Simulation summary

1. wurtzite GaN [P63mc], As on N's site next to P on N's site, charge 0: r²SCAN ⟨q_Bader⟩ over 5 N atoms at 4.3 Å from the defect centre -1.61 e, Q_N (Bader, single atom at r = 4.9 Å from the defect centre) -1.61 e
2. Ru(0001), with a quarter layer of O in hcp hollows (2×2), surface Ru atom (bonded to 9 Ru, and to S of the adsorbate; 1.2 Å below the adsorbate-free surface's top heavy atom) beside intact adsorbed EtSH, coverage 0.99 per nm²: PBEsol ΔSCF on r²SCAN+rVV10 geometries (remark: its lab check passed, but had no case like this) Fermi-referenced Ru 3d5/2 XPS binding energy calibrated to a single measured peak 279.69 eV, Ru 3d5/2 BE shift from the substrate signal -0.30 eV
3. amorphous WO3 with 4.1 OH per nm² (a model of tungsten's native oxide), reaction C2H5O* → C2H4O + H* at a full inhibitor layer of ethanol (bound by EtOH + OH* → C2H5O* + H2O; 3.4 per nm²), 1.46 nm² cell: transition-state theory on rev-vdW-DF2//r²SCAN+rVV10 (remark: r2SCAN+rVV10 missed its lab check on layers' densities and losses; may be too low, as electrons probably enter the slab's coarsely sampled conduction band; one patch of a glass that a learned potential made; with estimated vibrations) 250 °C rate constant in the forward direction, as log10(k/s⁻¹) -6.4
4. NC(O)O(ads) → CO2(ads) + N(ads) on the Cu(111) surface: optB88-vdW//rev-vdW-DF2 (remark: not checked against measurements) ΔE_rxn (species adsorbed separately) 0.24 eV
5. a-SiO2 (4.1 OH/nm²), inhibitor layer of benzaldehyde (bound by benzaldehyde + H* → C7H7O*), surface cell area 1.45 nm²: r²SCAN+rVV10 (remark: this method missed its lab check on layers' densities and losses; one patch of a glass that a learned potential made; the slab has a lower form; this layer may not form) differential reaction energy per molecule between coverages of 0 and 0.7 nm⁻² -0.96 eV, differential reaction energy per molecule between coverages of 0.7 and 1.4 nm⁻² -0.49 eV, differential reaction energy per molecule between coverages of 1.4 and 2.1 nm⁻² -0.51 eV, differential reaction energy per molecule between coverages of 2.1 and 2.8 nm⁻² -0.68 eV, differential reaction energy per molecule between coverages of 2.8 and 3.4 nm⁻² -0.49 eV, differential reaction energy per molecule between coverages of 3.4 and 4.1 nm⁻² 0.49 eV
6. the gas-phase abstraction Ru(EtCp)2 + OH → Ru(cyclo[C(CHCH3)CHCHCHCH])(EtCp) + H2O: PBE0-D3(BJ)//ωB97X-D3(BJ) (remark: the same calculation in ωB97M-V missed its lab check on activation energies) H(TS) − H(separated reactants) at 298 K on the doublet (S = 1/2) surface -31.0 kJ/mol
7. gaseous Mo(iPr-amd)3, iPr-amd: N,N'-diisopropylacetamidinato: ωB97M-V//PBE0-D3(BJ) ground-state spin multiplicity, M = 2S + 1 4
8. amorphous multicomponent oxide with In, Ga and Zn cations in a mole ratio of 2:1:1, O atom (bonded to 2 In and 2 Zn; 3.79 Å from the defect) at an O vacancy holding one H (charge -1; as H on metal; the missing O was bonded to 2 In and 1 Ga; nearest metals Ga at 1.5 Å, In at 1.7 Å, In at 2.3 Å, Ga at 3.8 Å and In at 3.9 Å): r²SCAN (remark: such values missed their lab check; a learned potential made the glass; metals trap two of the electrons, and in HSE06 such forms are almost never as stable as charge +1) C_Q (e²qQ/h) of ¹⁷O 4.31 MHz, asymmetry parameter η of the electric field gradient tensor 0.36
9. gaseous CH2=C=O, name: ketene: ωB97M-V//ωB97X-D3(BJ) C 2p weight in the hole orbital created by vertical ionization 72 %, O 2p weight in the hole orbital created by vertical ionization 25 %, √⟨r²⟩ of the orbital emptied upon vertical ionization 1.4 Å
10. (0001) surface of β-Si3N4 terminated by NH2 (6.0 nm⁻²) and NH (6.0 nm⁻²), etch step (*N)2(*NH)SiBr + HF(g) → (*N)2SiBrF···*NH2 (HF adding across the Si-N back bond (to *NH)), cell area 1.50 nm²: rev-vdW-DF2//r²SCAN+rVV10 (remark: r2SCAN+rVV10 missed its lab check on barriers; a higher saddle may lie on the way; other bonds change too; the product isn't quite the equation's) backward barrier 1.51 eV
11. the gas-phase reaction SiCl2I2 → SiCl2I + I: PBE0-D3(BJ) ΔHr(T = 298 K) 281.8 kJ/mol, molar reaction entropy at 298 K, 1 bar 145 J/(mol K)
12. cubic Au [Fm-3m, cubic], Au-site Y at the (111) ISF, bulk site taken as the zero of energy: RPBE on rescaled r²SCAN geometries (VASP) (remark: not checked against measurements) relative energy of the site with local hexagonal stacking at a distance of 1.2 Å from the middle of the fault -0.028 eV, segregation energy in a cubic-stacked layer 3.6 Å from the fault centre -0.023 eV
13. otherwise H-passivated GaN(0001) slab in which one Si replaces the nearest like top-layer atom not bonded to the reactive site, reaction CH3* + H* → CH4(g) (recombinative desorption) at two neighbouring top atoms (Ga-CH3 and Ga-H), three out of four top-layer atoms carry H, 1.05 nm² simulation cell: RPBE//r²SCAN+rVV10 (remark: not checked against measurements; its electronic state is in doubt) energy of reaction to the separated products 1.27 eV
14. reaction of YCl3 with SiH4 to form Y(SiH3)Cl2 and HCl in the gas phase: transition-state theory with Eckart tunneling on CCSD(T)//ωB97X-D3(BJ) (remark: not checked against measurements; in ωB97M-V at 300 °C it's limited by the products' separation, so only an upper bound; its basis overbinds saddles with such heavy atoms, so the barrier is probably too low) log10 k_HPL at 100 °C (k in cm³/molecule/s) -39.8, log10 k_HPL at 200 °C (k in cm³/molecule/s) -33.0, log10 k_HPL at 300 °C (k in cm³/molecule/s) -28.6, log10 k_HPL at 400 °C (k in cm³/molecule/s) -25.5
15. wurtzite-type GaN with lithium substituted on 4.17% and silicon on 8.33% of the cation sites, stress-free, Ga42Si4Li2N48 SQS supercell, one configuration: HSE06 (remark: this method missed its lab check) calculated electronic band gap (counting any defect levels) 2.9 eV
16. Re on Mo's site in free-standing monolayer MoS2 (2H) under 4% biaxial tension: dielectric-dependent range-separated hybrid r²SCAN maximum stable defect charge q_max 1 e, most negative stable charge state 0.00 e